First-principles data

Task: estimate the DFT (PBEsol) result for SnMg₂SiN₄ (I-4).
Answer: heat of formation -0.82 eV/atom

Q: What does MACE-MPA-0 (machine-learned potential) give for PbGeSO6 (P312)?
A: The Hill shear modulus is 55.71 GPa, the polycrystalline Young's modulus (Hill) is 144.2 GPa, the C11 is 256.5 GPa, the C12 is 110.1 GPa, the C13 is 49.89 GPa and the C33 is 165.3 GPa.

Q: What does PBE0-1/3 give for Ti2RuNiBi2 (I-42d)?
A: The calculated energy gap is 1.63 eV.

Q: What does r2SCAN meta-GGA give for TiTa₂SiC₄ (P3m1) (-1% biaxial strain in the (10-10) plane)?
A: The lattice constant c is 10.66 Å, the theoretical density is 7.913 g/cm^3, the mean nearest-neighbour (NN) spacing is 1.987 Å, the shortest center-to-vertex distance in the Si coordination polyhedron is 1.888 Å, the longest Si–neighbour distance in the first coordination sphere is 1.991 Å and the out-of-plane strain ε_⊥ for the (10-10) orientation is 0.968 %.